Within DFT (r2SCAN), Gd on Al's site in Ga3AlP4 (space group P-43m) (an ordered alloy) is found to have a Bader charge of the Gd atom in charge state 0 of 1.70 e.